compound	case	method	remark	log10 of the equilibrium fractional coverage by the intact molecule, ignoring reactions (250 °C)
hydroxylated monoclinic HfO2(-111), with 2.3 terminal OH and 2.3 bridging OH per nm²	HfCl4 adsorbed on a full inhibitor layer of butanethiol (bound by BuSH + OH* → C4H9S* + H2O; 3.8 per nm²), 1.31 nm² cell, gas at 10 Pa	transition-state theory on ωB97M-V//r2SCAN+rVV10	not checked against measurements; it binds more strongly between the inhibitors; rates may be too high at low temperature; with estimated vibrations	-3.1
methylated amorphous SiO2 (a model of SiOCH), with 2.8 Si-CH3 and 1.4 OH per nm²	bis(1-dimethylamino-2-propoxo)copper adsorbed on a full inhibitor layer of (dimethylamino)trimethylsilane (bound by SiMe3(NMe2) + H* → SiC3H9* + C2H7N; 0.7 per nm²), 1.45 nm² cell, gas at 10 Pa	transition-state theory on HSE06-D3(BJ)//r2SCAN+rVV10	not checked against measurements; one patch of a glass that a learned potential made; the slab may have a lower form; with estimated vibrations	-6.5
bare TiN(100)	H2O adsorbed on a full inhibitor layer of butylphosphonic acid (bound by BuPO3H2 → PC4H10O3* + ½ H2; 5.6 per nm²), 1.78 nm² cell, gas at 10 Pa	transition-state theory on r2SCAN+rVV10	this method missed its lab check on layers' densities and losses; its electronic state is in doubt	-8.1